Calculated properties

compound & system & functional & remark & C_Q(¹⁷O) [MHz] \\
\hline
InGaZnO₄ (amorphous) & O atom (bonded to 2 In and 1 Ga; to 2 In and 2 Ga without the defect; 2.37 Å from the defect) at interstitial H (charge -1; as a hydroxyl; nearest metals Ga at 2.4 Å, Zn at 2.7 Å, In at 2.7 Å, Ga at 2.9 Å and Ga at 3.0 Å) & HSE06 on r2SCAN geometries & such values missed their lab check; a learned potential made the glass; metals trap two of the electrons, and in HSE06 such forms are almost never as stable as charge +1; includes a lasting rearrangement of the glass; the sign means little, as η is near 1 & 4.53 \\